Calculated properties

compound & space group & theory & ΔE(VB1–VB2) [eV] \\
\hline
orthorhombic Mg2NbN3 & Cmc21, no. 36 & r2SCAN & 0.00 \\
LiCa2CuH6 & Fm-3m & r2SCAN & 2.57 \\
Sr2NF & R-3m & r2SCAN & 0.01 \\
monoclinic CsP2IO8 & C2/m, no. 12 & r2SCAN & 0.69 \\
triclinic Ca3Al3N5 & P-1, no. 2 & r2SCAN & 0.16 \\
trigonal AlSnTaO6 & P-31c, no. 163 & r2SCAN & 0.04 \\
monoclinic Rb3TbSb2Te6 & C2/m, no. 12 & r²SCAN+rVV10 & 0.20 \\
LiAg2Br2Cl & Cmc21 & r²SCAN+rVV10 & 0.00 \\
monoclinic C7H11N3O & P21/m, no. 11 & r²SCAN+rVV10 & 0.00 \\
Sr2ScNbO6 & P21/c & r2SCAN & 0.00 \\
Y2MgPdO6 & R-3 & r2SCAN & 0.39 \\
Fr2PbBr2Cl2 & I4/mmm & r²SCAN+rVV10 & 1.21 \\
Cs2SrSnBr6 & P4/mmm & r²SCAN+rVV10 & 2.14 \\
Rb2MgGeCl6 & Fm-3m & r²SCAN+rVV10 & 0.97 \\
orthorhombic CuMg14AlO16 & Pmmm, no. 47 & r2SCAN & 1.08 \\
trigonal Ca2Ga2O2Se3 & P-3m1, no. 164 & r²SCAN+rVV10 & 0.00 \\